First-principles data

S1 Se1 W1 [P-3m1], free-standing 2D crystal, 5-layer slab
functional: PBE
remark: doubtful
conduction band minimum below the vacuum level: 3.53 eV